Mo0.25W0.75Se2 (P63/mmc), random alloy by r²SCAN+rVV10 -> mixing energy -1.0 meV/atom, interaction parameter -0.016 eV per shared site, density 8.56 g/cm³, volume above Vegard's law 0.0 %
ferric selenite (P63/m, no. 176), point defect Vac_{O}^{0}, under O-rich conditions, 12i site with fractional coordinates 0.18, 0.76, 0.57 by r²SCAN+U -> formation energy 2.55 eV
Ni4Au2Si7 (C2/m, no. 12), (010) face, outermost layer Ni4Au2Si7, subsurface Ni4Au2Si7 by DFT (r2SCAN) -> work function 4.92 eV
YMo2SbO9 (C2/c, no. 15), point defect Te_{Sb}, in the growth limit that most favours this defect by r²SCAN with HSE06 band edges (remark: further charges may be stable) -> formation energy with Fermi level at valence band top (charge +1) -1.89 eV